disilicon tritelluride (P$\bar{3}$1m, No. 162), +0.75% shear strain between [1-100] and [11-20] | HSE | N(E) within ~0.2 eV of E$_F$: 0.315 states/eV per atom
Zr$_2$PbP (P6$_3$/mmc, No. 194), -1.5% biaxial strain in the (10-10) plane | r²SCAN (remark: doubtful: the average over energy may be far from the value at the Fermi level itself, and can even change the other way) | N(E) within ~0.2 eV of E$_F$: 0.695 states/eV per atom
FePt$_6$Ni (P4/mmm, No. 123), +2% biaxial strain in the (001) plane | PBEsol+SOC | N(E) within ~0.2 eV of E$_F$: 1.182 states/eV per atom | maximum spin magnetic moment on a single atom: 3.127 μB | maximum absolute m$_{orb}$ over all atomic sites: 0.092 μB
TiWRu$_3$Al$_3$ (Pmm2, No. 25) | HSE | N(E) within ~0.2 eV of E$_F$: 0.433 states/eV per atom
Y$_2$Pt$_4$ZnGa$_3$ (P$\bar{4}$m2, No. 115), -2.4% uniaxial strain along [110] | DFT-LDA | N(E) within ~0.2 eV of E$_F$: 0.431 states/eV per atom
Au$_2$Al (P6$_3$/mmc, No. 194) | SCAN | N(E) within ~0.2 eV of E$_F$: 0.223 states/eV per atom
Gd$_3$Pt$_2$AuIn$_3$ (P$\bar{6}$2m, No. 189), on the lattice of La3Pt2AuIn3 | GGA-PBEsol | N(E) within ~0.2 eV of E$_F$: 0.730 states/eV per atom | spin polarization near the Fermi level: -12.85 % | maximum spin magnetic moment on a single atom: 7.005 μB
Ta$_5$Cr$_2$ (R$\bar{3}$m, No. 166) | optPBE-vdW | N(E) within ~0.2 eV of E$_F$: 1.129 states/eV per atom